Simulation summary

gaseous Fe(CO)2(NO)2, name: dicarbonyldinitrosyliron
functional: G0W0@ωB97X-D3(BJ)//ωB97X-D3(BJ)
remark: not checked against measurements; spin-contaminated
negative of the energy of occupied level 25 relative to vacuum, counted from the highest, degenerate levels grouped: 35.7 eV
negative of the energy of occupied level 26 relative to vacuum, counted from the highest, degenerate levels grouped: 36.3 eV